Simulation summary

compound  space group  case  functional  remark  nuclear quadrupole coupling constant of ⁸⁷Sr [MHz]  ηQ
hexagonal La2O3  P-3m1  N on O's site next to Sr on La's site, charge +3, spin 1/2, on the O site with 4 La at a mean 2.39 Å, about C1 symmetry, nucleus: Sr with 7 O at 2.42 to 2.86 Å and 1 N at 2.66 Å, part of the defect, 2.66 Å from the atom with the most spin  DFT-HSE06  the sign means little, as η is near 1  25.4  0.90